DFT results

Task: estimate the MACE-MPA-0 (machine-learned potential) result for the neutral C_N defect in Al4CN2O [I-42m] (40-atom supercell, elemental reference states).
Answer: ΔEf 3.1 eV

Q: What does TASK give for Ca2Bi2O4IBr [Pm]?
A: The theoretical VBM–CBM gap is 4.5 eV.